Simulation summary

trimanganese silicide (space group P6_3/mmc, No. 194) / r²SCAN (remark: not the ground state; doubtful; without LO-TO splitting) / ω_max(Γ): 318 cm^-1
La2Ge2Se (space group R-3m) / GGA-PBEsol (remark: without LO-TO splitting) / ω_max(Γ): 200 cm^-1
MgZr3 (space group I4/mmm, No. 139), +1.5% biaxial strain in the (001) plane / HSE06 (remark: without LO-TO splitting) / ω_max(Γ): 255 cm^-1
NbPd4 (space group I4/m, No. 87), -1% biaxial strain in the (001) plane / r²SCAN (remark: without LO-TO splitting) / ω_max(Γ): 201 cm^-1